DFT results

r2SCAN run on Nb2NiAu [P4/mmm] finished: quadrupole coupling size (Ni) = 11.4 MHz, highest NQR line (Ni) = 5.68 MHz
r²SCAN+rVV10 run on KNa2BiCl6 [R3, #146] finished: quadrupole coupling size (Bi) = 26.0 MHz, highest NQR line (Bi) = 4.33 MHz
r²SCAN+rVV10 run on CrGeSe3 [R-3, #148] finished: quadrupole coupling size (Ge) = 36.5 MHz, highest NQR line (Ge) = 6.09 MHz, field gradient Vzz (Se) = 26.6 ×10²¹ V/m², field gradient's asymmetry (Se) = 0.23
r²SCAN+U run on MnV(PO4)2F2 [P-1, #2] finished: quadrupole coupling size (V) = 3.93 MHz, highest NQR line (V) = 0.826 MHz, field gradient Vzz (P) = -2.73 ×10²¹ V/m², field gradient's asymmetry (P) = 0.71, field gradient Vzz (F) = 9.39 ×10²¹ V/m², field gradient's asymmetry (F) = 0.25
r2SCAN run on CaLuCuSe3 [Cmcm, #63] finished: quadrupole coupling size (Lu) = 367 MHz, highest NQR line (Lu) = 78.5 MHz, field gradient Vzz (Cu) = 1.30 ×10²¹ V/m², field gradient's asymmetry (Cu) = 0.28, quadrupole coupling size (Cu) = 6.89 MHz, highest NQR line (Cu) = 3.49 MHz
r2SCAN run on Zr3InN [C2/m] finished: quadrupole coupling size (N) = 0.194 MHz, highest NQR line (N) = 0.149 MHz
r²SCAN+rVV10 run on Sr6In2NF [Fm-3m, #225] finished: quadrupole coupling size (In) = 113 MHz, highest NQR line (In) = 18.8 MHz, field gradient Vzz (N) = -0.42 ×10²¹ V/m², field gradient's asymmetry (N) = 0.00, quadrupole coupling size (N) = 0.209 MHz, highest NQR line (N) = 0.157 MHz
r2SCAN run on LaNiSiH [P4/nmm, #129] finished: quadrupole coupling size (Ni) = 1.81 MHz, highest NQR line (Ni) = 0.906 MHz, field gradient Vzz (Si) = 2.06 ×10²¹ V/m², field gradient's asymmetry (Si) = 0.00, field gradient Vzz (H) = -0.02 ×10²¹ V/m²